According to MACE-MPA-0 (machine-learned potential), Cu3ZnAl2 (Imma) (-3.6% biaxial strain in the (001) plane) has a volume of 12.6 Å³ per atom.
According to DFT (PBEsol), Ta7Co6 (R-3m) (at 6 GPa) has a volume of 13.5 Å³ per atom.
At the rev-vdW-DF2 level, HfSnSe2Te2 (Pm) ((001) in-plane biaxial strain of -3%) shows a volume of 28.2 Å³ per atom.
At the DFT (r2SCAN) level, Rb2IrBr5 (P4/mmm) shows a volume of 34.9 Å³ per atom.
At the DFT (r2SCAN) level, Pd2GeSi (Pmc2_1) shows a volume of 15.5 Å³ per atom.
According to MACE-MPA-0 (machine-learned potential), Ni2In-type MnFeGe (P6_3/mmc) has a volume of 12.5 Å³ per atom.
According to CHGNet 0.3.0 (machine-learned potential), CrWN2 (Cm) ((001) in-plane biaxial strain of -1.5%) has a volume of 9.3 Å³ per atom.
At the DFT (r2SCAN) level, Zr4WN5 (R-3m) shows a volume of 11.6 Å³ per atom.